Calculated properties

crystal; system; theory; remark; Bader charge of Ni at the start of migration [e]; initial-state total magnetic moment for migration [Bohr magnetons]; nearest-neighbour distance of Ni in the initial state of migration [angstrom]; strain energy of the glass in the initial state of migration [eV]
Ni_i in amorphous MgAl₂O₄; q = +1, mean over supercells; r2SCAN; a learned potential made the glass; 0.66; 1; 2.00; 0.80